First-principles data

Formula & Case & Theory & Remark & Result \\
\hline
amorphous Si3N4 surface with 4.3 NH2 nm⁻² and 4.3 NH nm⁻² & reaction N-H* + HfCl4 → N-HfCl3* + HCl, supercell area 1.16 nm², p_gas = 10 Pa & transition-state theory on rev-vdW-DF2//r²SCAN+rVV10 & this method missed its lab check on sticking probabilities; its edge-sharing tetrahedra may be unusually reactive; one patch of a glass that a learned potential made; the slab has a lower form & log10(r_net / s⁻¹) per site at 150 °C, competing reactions neglected 3.1; log10(r_net / s⁻¹) per site at 250 °C, competing reactions neglected 4.1; log10(r_net / s⁻¹) per site at 350 °C, competing reactions neglected 4.1; log10(r_net / s⁻¹) per site at 450 °C, competing reactions neglected 4.0 \\
methylated amorphous SiO2 with 2.8 Si-CH3/nm² and 1.4 OH/nm² (model of SiOCH) & reaction O-H* + SiMe2(C2H4CF3)(NMe2) → O-SiMe2(C2H4CF3)* + HNMe2 (SiMe2(C2H4CF3)(NMe2) = (dimethylamino)dimethyl(3,3,3-trifluoropropyl)silane), supercell area 1.45 nm², p_gas = 10 Pa & transition-state theory on HSE06-D3(BJ)//r²SCAN+rVV10 & r2SCAN+rVV10 missed its lab check on sticking probabilities; one patch of a glass that a learned potential made; the slab may have a lower form & log10(r_net / s⁻¹) per site at 150 °C, competing reactions neglected -0.3; log10(r_net / s⁻¹) per site at 250 °C, competing reactions neglected -0.9; log10(r_net / s⁻¹) per site at 350 °C, competing reactions neglected -1.3; log10(r_net / s⁻¹) per site at 450 °C, competing reactions neglected -1.6 \\
Ru(0001) (clean surface) & reaction Ru(chd)(CO)3 → Ru(chd)(CO)2* + CO* (Ru(chd)(CO)3 = tricarbonyl(1,3-cyclohexadiene)ruthenium) at a full inhibitor layer of butanethiol (bound by BuSH → C4H9S* + ½ H2; 5.7 per nm²), supercell area 1.57 nm², p_gas = 10 Pa & transition-state theory on rev-vdW-DF2//r²SCAN+rVV10 & not checked against measurements; a spectator ligand has slipped on or left its metal; from a constrained structure, not a true saddle; the inhibitors move aside, over an unknown barrier; the top may be a constrained point on the way into the layer; with estimated vibrations & log10(r_net / s⁻¹) per site at 150 °C, competing reactions neglected -44.8; log10(r_net / s⁻¹) per site at 250 °C, competing reactions neglected -36.6; log10(r_net / s⁻¹) per site at 350 °C, competing reactions neglected -31.1 \\
a-Al2O3 (7.2 OH/nm²) & reaction C3H9OSi* + H* → C3H10OSi at a full inhibitor layer of (diethylamino)trimethylsilane (bound by SiMe3(NEt2) + H* → SiC3H9* + C4H11N; 2.7 per nm²), in-plane cell area 1.11 nm² & transition-state theory on HSE06-D3(BJ)//r²SCAN+rVV10 & r2SCAN+rVV10 missed its lab check on layers' densities and losses; one patch of a glass that a learned potential made; the slab has a lower form & log10(r_net / s⁻¹) per site at 150 °C, competing reactions neglected 1.9; log10(r_net / s⁻¹) per site at 250 °C, competing reactions neglected 5.1; log10(r_net / s⁻¹) per site at 350 °C, competing reactions neglected 7.3; log10(r_net / s⁻¹) per site at 450 °C, competing reactions neglected 8.8 \\
Cl-capped silicon (100)-(2×1) surface, one Cl on each atom of the dimers & reaction SiH4 → SiH3* + H* (opening one of the surface's Si-Si bonds), supercell area 1.18 nm², p_gas = 10 Pa & transition-state theory on optB88-vdW//r²SCAN+rVV10 & r2SCAN+rVV10 missed its lab check on sticking probabilities; the product can fall back, so it assumes a further step that takes 1 s; with estimated vibrations & log10(r_net / s⁻¹) per site at 150 °C, competing reactions neglected -23.9; log10(r_net / s⁻¹) per site at 250 °C, competing reactions neglected -19.0; log10(r_net / s⁻¹) per site at 350 °C, competing reactions neglected -16.8; log10(r_net / s⁻¹) per site at 450 °C, competing reactions neglected -16.1 \\
W(110) (clean surface) & reaction Hf(NMe2)4 → Hf(NMe2)3* + NMe2* (Hf(NMe2)4 = tetrakis(dimethylamido)hafnium) at a full inhibitor layer of trimethoxy(phenyl)silane (bound by SiPh(OMe)3 → SiC9H13O3* + ½ H2; 1.3 per nm²), supercell area 1.48 nm², p_gas = 10 Pa & transition-state theory on r²SCAN+rVV10 & not checked against measurements; the product can fall back, so it assumes a further step that takes 1 s; with estimated vibrations & log10(r_net / s⁻¹) per site at 150 °C, competing reactions neglected -7.6; log10(r_net / s⁻¹) per site at 250 °C, competing reactions neglected -7.6; log10(r_net / s⁻¹) per site at 350 °C, competing reactions neglected -8.8 \\
Mo(110) (clean surface) & reaction MoCl5 → MoCl4* + Cl* at a full inhibitor layer of thiophene (bound by thiophene → C4H4S*; 2.6 per nm²), less one molecule per cell,, supercell area 1.54 nm², p_gas = 10 Pa & transition-state theory on r²SCAN+rVV10 & not checked against measurements; an upper limit; with estimated vibrations & log10(r_net / s⁻¹) per site at 250 °C, competing reactions neglected 4.1; log10(r_net / s⁻¹) per site at 400 °C, competing reactions neglected 4.1; log10(r_net / s⁻¹) per site at 550 °C, competing reactions neglected 4.0 \\
a-HfO2 (6.7 OH/nm²) & reaction O-H* + HfI4 → O-HfI3* + HI at a full inhibitor layer of trimethoxy(propyl)silane (bound by Si(nPr)(OMe)3 + H* → SiC5H13O2* + CH4O; 2.5 per nm²), supercell area 1.19 nm², p_gas = 10 Pa & transition-state theory on HSE06-D3(BJ)//r²SCAN+rVV10 & not checked against measurements; an unconfirmed saddle; one patch of a glass that a learned potential made; the separated products may be too high; with estimated vibrations & log10(r_net / s⁻¹) per site at 150 °C, competing reactions neglected 1.1; log10(r_net / s⁻¹) per site at 250 °C, competing reactions neglected 0.5; log10(r_net / s⁻¹) per site at 350 °C, competing reactions neglected 0.2 \\
monoclinic ZrO2(-111), hydroxylated (4.5 bridging OH per nm²) & reaction O-H* + Ru(PhEt)(Et-chd) → O-Ru(PhEt)(Et-chd·H)* (Ru(PhEt)(Et-chd) = (1-ethyl-1,4-cyclohexadiene)(ethylbenzene)ruthenium), supercell area 1.33 nm², p_gas = 10 Pa & transition-state theory on ωB97M-V//r²SCAN+rVV10 & r2SCAN+rVV10 missed its lab check on sticking probabilities; a lower path may exist; the product can fall back, so it assumes a further step that takes 1 s; with estimated vibrations & log10(r_net / s⁻¹) per site at 150 °C, competing reactions neglected -12.3; log10(r_net / s⁻¹) per site at 250 °C, competing reactions neglected -12.8; log10(r_net / s⁻¹) per site at 350 °C, competing reactions neglected -13.2; log10(r_net / s⁻¹) per site at 450 °C, competing reactions neglected -13.5 \\
Cu(111) (clean surface) & reaction Ru(tmm)(CO)3 → Ru(tmm)(CO)2* + CO* (Ru(tmm)(CO)3 = tricarbonyl(trimethylenemethane)ruthenium) at a full inhibitor layer of pivalic acid (bound by tBuCOOH → C5H9O2* + ½ H2; 3.4 per nm²), supercell area 1.48 nm², p_gas = 10 Pa & transition-state theory on rev-vdW-DF2//r²SCAN+rVV10 & not checked against measurements; an unconfirmed saddle; the inhibitors move aside, over an unknown barrier; the product can fall back, so it assumes a further step that takes 1 s; with estimated vibrations & log10(r_net / s⁻¹) per site at 150 °C, competing reactions neglected -29.4; log10(r_net / s⁻¹) per site at 250 °C, competing reactions neglected -26.2; log10(r_net / s⁻¹) per site at 350 °C, competing reactions neglected -24.1 \\
amorphous Si2N2O (1.7 NH2/nm², 3.4 OH/nm², 3.4 NH/nm²) & reaction O-H* + HfCl4 → O-HfCl3* + HCl, supercell area 1.18 nm², p_gas = 10 Pa & transition-state theory on r²SCAN+rVV10 & this method missed its lab check on sticking probabilities; includes a surface proton's move; its edge-sharing tetrahedra may be unusually reactive; one patch of a glass that a learned potential made; the adsorbed by-product has given its proton to another atom; the saddle may be that of another motion; the slab has a lower form & log10(r_net / s⁻¹) per site at 150 °C, competing reactions neglected -0.3; log10(r_net / s⁻¹) per site at 250 °C, competing reactions neglected 2.7; log10(r_net / s⁻¹) per site at 350 °C, competing reactions neglected 3.9; log10(r_net / s⁻¹) per site at 450 °C, competing reactions neglected 3.8 \\
pristine TiN(100) & reaction RuO4 → RuO3* + O* at a full inhibitor layer of ethanethiol (bound by EtSH → C2H5S* + ½ H2; 5.0 per nm²), supercell area 1.78 nm², p_gas = 10 Pa & transition-state theory on rev-vdW-DF2//r²SCAN+rVV10 & not checked against measurements; from a constrained structure, not a true saddle; other bonds change too; the adsorbed precursor is ionized, so this holds only at about one per cell; the inhibitors move aside, over an unknown barrier; with estimated vibrations & log10(r_net / s⁻¹) per site at 150 °C, competing reactions neglected 4.3; log10(r_net / s⁻¹) per site at 250 °C, competing reactions neglected 4.3; log10(r_net / s⁻¹) per site at 350 °C, competing reactions neglected 4.2 \\
amorphous Ta2O5 with 4.7 OH per nm² & reaction C3H9OSi* + H* → C3H10OSi at a full inhibitor layer of (dimethylamino)trimethylsilane (bound by SiMe3(NMe2) + H* → SiC3H9* + C2H7N; 3.9 per nm²), 1.27 nm² cell & transition-state theory on rev-vdW-DF2//r²SCAN+rVV10 & r2SCAN+rVV10 missed its lab check on layers' densities and losses; one patch of a glass that a learned potential made; the loss may only thin the layer; the slab has a lower form & log10(r_net / s⁻¹) per site at 150 °C, competing reactions neglected 1.1; log10(r_net / s⁻¹) per site at 250 °C, competing reactions neglected 3.3; log10(r_net / s⁻¹) per site at 350 °C, competing reactions neglected 4.8; log10(r_net / s⁻¹) per site at 450 °C, competing reactions neglected 5.9 \\